Computed values

compound & system & method & remark & shortest Al-O bond distance [Å] & maximum Al–O bond length [Å] & length of the Al–F bond [Å] & r(Al_surf–O_ads) [Å] \\
\hline
amorphous Al$_{2}$O$_{3}$ bearing 7.2 fluorine atoms per square nanometer & surface Al atom (bonded to 4 O and F, and to O of the adsorbate; 1.7 Å below the adsorbate-free surface's top heavy atom) beside intact adsorbed hexafluoroacetylacetone (enol), adsorbate coverage of 0.90 per nm² & r²SCAN+rVV10 & one small patch, and a learned potential made the glass; the surface is metastable, as it has a lower form & 1.82 & 2.16 & 1.83 & 1.86 \\